Simulation summary

| Compound | Symmetry | System | Theory | Remark | Result |
|---|---|---|---|---|---|
| Fe4 S4 V1 | I4/m | - | MACE-MPA-0 (machine-learned potential) | - | shear modulus (Hill average) 27.52 GPa; Young's modulus (Hill average) 69.45 GPa; elastic constant C11 73.40 GPa; elastic constant C12 51.24 GPa; elastic constant C13 18.47 GPa; elastic constant C33 114.8 GPa |
| Al5 La1 Y4 | P4/mmm | neutral vacancy on the yttrium sublattice (site 1 of 2), vs. pure elements, 40 atoms/cell | r2SCAN+SOC | doubtful: it includes the strain energy of another functional's geometry | defect formation energy 1.69 eV |
| Cd3 Mg1 Te4 | Cm | (010) surface, 6.9 Å thick film | DFT (r2SCAN) | - | ionization potential 5.79 eV |
| Fe7 Ga3 | C2/m | (100) surface, 12.7 Å thick film | BEEF-vdW | - | net moment 1.62 μB per atom |